DFT results

r2SCAN+rVV10 run on GeBiSbTe₄ (R3m) finished: calculated VBM–CBM gap = 0.55 eV; vs lab value: GeBiSbTe4 (trigonal, R-3m): band gap = 0.2 eV
HSE06@PBE run on BaSeS (Cc) finished: calculated VBM–CBM gap = 1.88 eV